Compound & Symmetry & Functional & Result \\
\hline
Fe5Sn & C2/m & r2SCAN & NN Fe–Fe separation 2.44 Å; nearest-neighbour Fe–Sn distance 2.60 Å \\
Zr6Co5Rh & Cmmm, #65 & r2SCAN & volume per atom 16.8 Å³ per atom \\
PbCrO(BO3) & Pnma, #62 & r2SCAN+U & magnetization M 0.00 μB/atom \\
Ca3CuGa3Ge2 & P-62m, #189 & r2SCAN & elastic stiffness C11 109 GPa; elastic stiffness C12 39.1 GPa; elastic stiffness C13 31.4 GPa; elastic stiffness C33 137 GPa; elastic stiffness C44 56.7 GPa \\
barium oxide (BaO) & P6_3/mmc, #194 & r2SCAN+rVV10 & mean atoms-in-molecules (AIM) charge on Ba 1.47 e; mean atoms-in-molecules (AIM) charge on O -1.47 e \\
Li3CaFeN3 & R-3, #148 & r2SCAN & μ0M 0.40 T; degree of spin polarisation at the Fermi energy 100 % \\
SrCa3Ti4O12 & Pm, #6 & r2SCAN & formation energy from the elements -3.44 eV/atom \\
Fr4Mn3F10 & I4/mmm, #139 & r2SCAN+U & mean Bader basin volume V_Bader of Fr 34.7 Å3; mean Bader basin volume V_Bader of Mn 10.3 Å3; mean Bader basin volume V_Bader of F 14.4 Å3 \\
Sr3In3Al & C2/m, #12 & r2SCAN & formation energy from the elements -0.51 eV/atom \\
NiCoSe4 & P2_1/c, #14 & r2SCAN & Ni 3d contribution to N(EF) in states per eV per Ni atom 0.13; Co 3d contribution to N(EF) in states per eV per Co atom 0.50; Se 4p contribution to N(EF) in states per eV per Se atom 0.17 \\
LaPt2GeSi & P4/nmm & r2SCAN & Ge quadrupolar coupling magnitude 38.3 MHz; highest pure quadrupole resonance frequency of germanium 6.38 MHz; principal component of the electric field gradient at the silicon site -0.82 ×10²¹ V/m²; EFG asymmetry parameter η at the Si site 0.00 \\
Sc3Ir4P4 & Immm, #71 & r2SCAN & mean Bader basin volume V_Bader of Sc 10.2 Å3; mean Bader basin volume V_Bader of Ir 18.2 Å3; mean Bader basin volume V_Bader of P 15.7 Å3 \\